Calculated properties

Formula  System  Method  Remark  Result
gaseous IrCl2Br  name: bromodichloroiridium  ωB97X-D3(BJ)  -  Hirshfeld charge on the Ir atom 0.24 e; Hirshfeld charge on each Cl atom -0.10 e; Hirshfeld charge on the Br atom -0.05 e; Hirshfeld spin population on the Ir atom 1.36; Hirshfeld spin population on each Cl atom 0.26; Hirshfeld spin population on the Br atom 0.13
gaseous IrH(CO)4⁻  doublet, anion of: tetracarbonylhydridoiridium  ωB97X-D3(BJ)  -  Hirshfeld charge on the Ir atom -0.09 e; Hirshfeld charge on the H atom -0.09 e; least positive Hirshfeld charge on one carbonyl ligand -0.35 e; most positive Hirshfeld charge on one carbonyl ligand -0.16 e; Hirshfeld spin population on the Ir atom 0.18; Hirshfeld spin population on the H atom 0.04
gaseous Ir(acac)(C4H6)⁺  doublet, cation of: (acetylacetonato)(butadiene)iridium  ωB97X-D3(BJ)  -  Hirshfeld charge on the Ir atom 0.48 e; Hirshfeld charge on the acetylacetonato ligand 0.11 e; Hirshfeld charge on the butadiene ligand 0.41 e; Hirshfeld spin population on the Ir atom 0.94; Hirshfeld spin population on the acetylacetonato ligand 0.05; Hirshfeld spin population on the butadiene ligand 0.01
gaseous Ir(EtCp)(C2H4)2⁻  doublet, anion of: (ethylcyclopentadienyl)bis(ethylene)iridium  ωB97X-D3(BJ)  the ion is at best metastable  Hirshfeld charge on the Ir atom 0.17 e; Hirshfeld charge on the ethylcyclopentadienyl ligand -0.50 e; least positive Hirshfeld charge on one ethylene ligand -0.34 e; most positive Hirshfeld charge on one ethylene ligand -0.33 e; Hirshfeld spin population on the Ir atom 0.53; Hirshfeld spin population on the ethylcyclopentadienyl ligand 0.28
gaseous IrF6⁺  triplet, cation of: iridium hexafluoride  ωB97X-D3(BJ)  -  Hirshfeld charge on the Ir atom 1.07 e; least positive Hirshfeld charge on one F atom -0.04 e; most positive Hirshfeld charge on one F atom 0.00 e; Hirshfeld spin population on the Ir atom 1.12; lowest Hirshfeld spin population on one F atom 0.08; highest Hirshfeld spin population on one F atom 0.28
gaseous IrH(CO)⁺  doublet, cation of: carbonylhydridoiridium  ωB97X-D3(BJ)  -  Hirshfeld charge on the Ir atom 0.69 e; Hirshfeld charge on the H atom 0.07 e; Hirshfeld charge on the carbonyl ligand 0.24 e; Hirshfeld spin population on the Ir atom 0.99; Hirshfeld spin population on the H atom 0.00; Hirshfeld spin population on the carbonyl ligand 0.01
gaseous IrCp(CO)⁻  doublet, anion of: carbonyl(cyclopentadienyl)iridium  ωB97X-D3(BJ)  -  Hirshfeld charge on the Ir atom -0.15 e; Hirshfeld charge on the cyclopentadienyl ligand -0.46 e; Hirshfeld charge on the carbonyl ligand -0.39 e; Hirshfeld spin population on the Ir atom 0.71; Hirshfeld spin population on the cyclopentadienyl ligand 0.15; Hirshfeld spin population on the carbonyl ligand 0.15
gaseous IrCl(CO)  name: carbonylchloroiridium  ωB97X-D3(BJ)  -  Hirshfeld charge on the Ir atom 0.33 e; Hirshfeld charge on the Cl atom -0.31 e; Hirshfeld charge on the carbonyl ligand -0.02 e; Hirshfeld spin population on the Ir atom 1.97; Hirshfeld spin population on the Cl atom 0.02; Hirshfeld spin population on the carbonyl ligand 0.01